DFT results

When monoclinic CuAsO<sub>4</sub> (space group C2/c, no. 15) is calculated with DFT-r2SCAN, the hole effective mass along the b axis is 3.0 mₑ, the m* of holes at 19° from the a-axis is 3.4 mₑ and the hole effective mass at 19° from the normal to the ab plane is 11 mₑ.
When rhombohedral Sr (space group R-3m, no. 166) is calculated with DFT-r2SCAN, the net magnetic moment μ is 0.08 μB/atom.
We ran DFT-r2SCAN on La2Ru2Ga2B (space group C2/m) and found that its ε<sub>2</sub>^inter(0.5 eV) is 50, its ε<sub>2</sub>^inter(0.75 eV) is 35, its ε<sub>2</sub>^inter(1 eV) is 24, its ε<sub>2</sub>^inter(1.25 eV) is 20, its ε<sub>2</sub>^inter(1.5 eV) is 20 and its ε<sub>2</sub>^inter(2 eV) is 17.
We ran DFT-r2SCAN on tetragonal GaN (space group P4<sub>2</sub>/mnm, no. 136) and found that its bulk modulus B<sub>0</sub> is 185 GPa. Measurements on GaN (wurtzite, P63mc) find a bulk modulus of 195 GPa.
When hexagonal Hf<sub>5</sub>NiSn<sub>3</sub> (space group P6<sub>3</sub>/mcm, no. 193) is calculated with DFT-r2SCAN, the volume is 20.3 A^3/atom.
When hexagonal DyPdSb (space group P6<sub>3</sub>mc, no. 186) is calculated with DFT-r2SCAN, the intraband plasma frequency is 1.13 eV, the RMS Fermi velocity is 3.49 ×10⁵ m/s, the resistivity–mean free path product (ρλ) is 192 ×10⁻¹⁶ Ω m², the smallest principal plasma frequency is 0.86 eV, the largest principal plasma frequency is 1.24 eV and the ρ × λ (best axis) is 184 ×10⁻¹⁶ Ω m².
We ran DFT-r2SCAN on HfTi2Ni2Pd2As4 (space group Pm) and found that its Pd 4d orbital occupancy per atom is 9.2, its mean energy of the filled palladium 4d states measured from the Fermi level is -3.80 eV, its As 4s orbital occupancy per atom is 1.6, its mean energy of the filled arsenic 4s states measured from the Fermi level is -12.16 eV, its As 4p orbital occupancy per atom is 3.8 and its mean energy of the filled arsenic 4p states measured from the Fermi level is -4.34 eV.
We ran DFT-r2SCAN on triclinic CuZn<sub>2</sub>WO<sub>6</sub> (space group P1, no. 1) and found that its cohesive energy per atom with spin-orbit coupling (SOC) is 4.83 eV per atom.
We ran DFT-r2SCAN on tetragonal ordered BaCd<sub>0.5</sub>Zn<sub>0.5</sub>AsF (space group P-4m2, no. 115) and found that its mean Ba Bader volume is 25.2 Å³, its mean Cd Bader volume is 19.8 Å³, its mean Zn Bader volume is 16.1 Å³, its mean As Bader volume is 31.9 Å³ and its mean F Bader volume is 15.1 Å³.
When orthorhombic V<sub>3</sub>W<sub>3</sub>Mo<sub>2</sub> (space group Immm, no. 71) is calculated with DFT-r2SCAN, the CIELAB lightness L* is 80, the a* value is 2, the CIE 1976 b* coordinate is 0.00 and the C* (CIELAB color) is 2.
When orthorhombic Ba<sub>3</sub>ZnGa<sub>2</sub> (space group Cmmm, no. 65) is calculated with DFT-r2SCAN, the unscreened Drude plasma frequency ħω_p is 4.02 eV, the minimum unscreened ħω_p over polarizations is 3.46 eV, the lowest plasmon energy is 8.87 eV, the plasmonic figure of merit −ε′/ε″ at 633 nm is 0.75, the opaque-surface solar absorptance α<sub>sol</sub> is 33 % and the T<sub>vis</sub> of a 10 nm film is 35 %.
When monoclinic C<sub>9</sub>H<sub>3</sub>N<sub>3</sub> (space group P2<sub>1</sub>, no. 4) is calculated with r²SCAN+rVV10, the average QTAIM charge of C is 0.36 e, the average QTAIM charge of H is 0.17 e and the average QTAIM charge of N is -1.26 e.
We ran r²SCAN+rVV10 on tetragonal Rb<sub>2</sub>AlBr<sub>5</sub> (space group I4mm, no. 107) and found that its rubidium electric field gradient (V<sub>zz</sub>) is 1.34 ×10²¹ V/m², its asymmetry parameter of the electric field gradient at Rb is 0.49, its abs(C<sub>Q</sub>) for Rb is 4.31 MHz, its highest Rb NQR frequency is 2.24 MHz, its aluminum electric field gradient (V<sub>zz</sub>) is 0.69 ×10²¹ V/m² and its asymmetry parameter of the electric field gradient at Al is 0.00.
When Rb2Ni2PtSe4 (space group Fmmm) is calculated with r²SCAN+rVV10, the shortest Ni–Se bond length is 2.33 Å, the shortest Pt–Se bond length is 2.46 Å and the shortest Rb–Se bond length is 3.60 Å.
We ran DFT-r2SCAN on hexagonal Y<sub>3</sub>NiIn<sub>3</sub>Ga<sub>2</sub> (space group P-62m, no. 189) and found that its (ρλ)_max (worst transport axis) is 38.0 ×10⁻¹⁶ Ω m².
We ran r²SCAN+U on trigonal Ba3CeMn2O9 (barium cerium manganese oxide) (space group P-3m1) and found that its electron effective mass is 7.40 mₑ.
When monoclinic La<sub>6</sub>GeSe<sub>2</sub>S<sub>3</sub> (space group C2/m, no. 12) is calculated with r²SCAN+rVV10, the shear modulus μ is 42.0 GPa, the tensile modulus is 107 GPa, the Poisson's ratio σ is 0.27, the calculated density is 5.92 g/cm3, the B is 77.3 GPa and the Ranganathan–Ostoja-Starzewski anisotropy index is 1.8.
We ran DFT-r2SCAN on monoclinic ordered Mg<sub>0.5</sub>Zn<sub>1.5</sub>Ag (space group C2/m, no. 12) and found that its spectral reflectance R(λ) at 450 nm is 76 %, its spectral reflectance R(λ) at 550 nm is 75 %, its spectral reflectance R(λ) at 633 nm is 76 % and its spectral reflectance R(λ) at 650 nm is 76 %.
We ran DFT-r2SCAN on the 99Ru Mössbauer parameters of rhombohedral La<sub>2</sub>Ru<sub>3</sub>Ge (space group R-3m, no. 166) and found that its Ru Mössbauer isomer shift with respect to ruthenium metal is -0.25 mm/s, its Mössbauer quadrupole coupling of ruthenium is -0.63 mm/s, its ruthenium electric field gradient (V<sub>zz</sub>) is -8.13 ×10²¹ V/m² and its asymmetry parameter of the electric field gradient at Ru is 0.76.
We ran DFT-r2SCAN on tetragonal Pd<sub>2</sub>Pt<sub>9</sub>Zn (space group P4/mmm, no. 123) and found that its ε<sub>2</sub>^inter(3 eV) is 11 and its ε<sub>2</sub>^inter(5 eV) is 4.6.
We ran r²SCAN+rVV10 on monoclinic Ba<sub>2</sub>Sr<sub>3</sub>CaS<sub>6</sub> (space group C2/m, no. 12) and found that its Ba 5p orbital occupancy per atom is 6.0, its barycentre of the filled part of the Ba 5p band referenced to the valence band edge E<sub>v</sub> is -11.40 eV, its S 3p orbital occupancy per atom is 5.5 and its barycentre of the filled part of the S 3p band referenced to the valence band edge E<sub>v</sub> is -1.01 eV.
We ran DFT-r2SCAN on monoclinic Ca(SCN)<sub>2</sub> (space group C2/c, no. 15) and found that its average QTAIM charge of Ca is 1.64 e, its average QTAIM charge of C is 0.53 e, its average QTAIM charge of N is -1.50 e and its average QTAIM charge of S is 0.15 e.
When Mg5Ni6In (space group Cmmm) is calculated with DFT-r2SCAN, the ΔH<sub>f</sub> is -0.12 eV per atom.
We ran DFT-r2SCAN on tetragonal La<sub>2</sub>TaRh<sub>3</sub>Ge<sub>4</sub> (space group P-4m2, no. 115) and found that its ε<sub>2</sub>^inter(0.5 eV) is 46, its ε<sub>2</sub>^inter(0.75 eV) is 33, its ε<sub>2</sub>^inter(1 eV) is 27, its ε<sub>2</sub>^inter(1.25 eV) is 28, its ε<sub>2</sub>^inter(1.5 eV) is 25 and its ε<sub>2</sub>^inter(2 eV) is 15.
When orthorhombic Tm<sub>2</sub>YbS<sub>4</sub> (space group Pnma, no. 62) is calculated with DFT-r2SCAN, the Tm 5d orbital occupancy per atom is 1.8, the Yb 5d orbital occupancy per atom is 1.6, the Yb 4f orbital occupancy per atom is 13.7, the mean energy of the filled ytterbium 4f states measured from the Fermi level is -0.18 eV, the S 3p orbital occupancy per atom is 4.7 and the mean energy of the filled sulfur 3p states measured from the Fermi level is -4.19 eV.
When rhombohedral Tl<sub>3</sub>F<sub>4</sub> (space group R-3m, no. 166) is calculated with DFT-r2SCAN, the Tl 6s orbital occupancy per atom is 1.6, the barycentre of the filled part of the Tl 6s band referenced to the valence band edge E<sub>v</sub> is -2.50 eV, the Tl 6p orbital occupancy per atom is 0.5, the barycentre of the filled part of the Tl 6p band referenced to the valence band edge E<sub>v</sub> is -2.84 eV, the F 2p orbital occupancy per atom is 5.6 and the barycentre of the filled part of the F 2p band referenced to the valence band edge E<sub>v</sub> is -2.67 eV.
When rhombohedral NiInO<sub>3</sub> (space group R3c, no. 161) is calculated with DFT-HSE06, the largest unsigned sphere-projected magnetic moment among nickel sites is 1.21 μB.
We ran DFT-r2SCAN on LaScFe2Ge2C (space group Cm) and found that its shear modulus μ is 49.9 GPa, its tensile modulus is 128 GPa, its Poisson's ratio σ is 0.28, its calculated density is 6.35 g/cm3, its B is 94.8 GPa and its Ranganathan–Ostoja-Starzewski anisotropy index is 1.0.
When TlScW2O8 (space group C2/c) is calculated with DFT-r2SCAN, the average QTAIM charge of Tl is 0.86 e, the average QTAIM charge of Sc is 2.19 e, the average QTAIM charge of W is 3.09 e and the average QTAIM charge of O is -1.15 e.
When orthorhombic ScFeRu (space group Imma, no. 74) is calculated with DFT-r2SCAN, the ε<sub>2</sub>^inter(0.5 eV) is 56, the ε<sub>2</sub>^inter(0.75 eV) is 53, the ε<sub>2</sub>^inter(1 eV) is 51, the ε<sub>2</sub>^inter(1.25 eV) is 45, the ε<sub>2</sub>^inter(1.5 eV) is 36 and the ε<sub>2</sub>^inter(2 eV) is 25.
We ran DFT-r2SCAN on Ca3La2PuN6 (space group C2/m) and found that its energy separation to the next valence band of the same spin is 0.58 eV.
We ran DFT-HSE06 on ZnVF5 (space group C2/c) and found that its theoretical direct band gap is 3.75 eV.